| Compound | Method | Shortest bond from adsorbate C to surface Hf [Å] | Longest C-H bond length within the adsorbate [Å] | Longest C-C bond length within the adsorbate [Å] |
|---|---|---|---|---|
| CH3CCH2 adsorbed on Hf/N-terminated HfN(100) | rev-vdW-DF2 | 2.37 | 1.11 | 1.51 |